First-principles data

PBEsol+DMFT predicts that the (11-20) face of Na2LiCoH6 (space group #164) (7.5 Å thick layer) has a computed band gap of 1.15 eV. HSE06 hybrid DFT gives the (1 0 1) face of Sr2PdGa10 (space group #139) (8.6 Å thick layer) a computed band gap of 0.00 eV. HISS gives the (110) surface of HfZr3CN3 (space group P4mm) (6.9 Å film) a computed band gap of 0.00 eV. HISS gives the (11-20) face of Zr3Ta2AlC2 (space group #156) (6.3 Å thick layer) a computed band gap of 0.00 eV.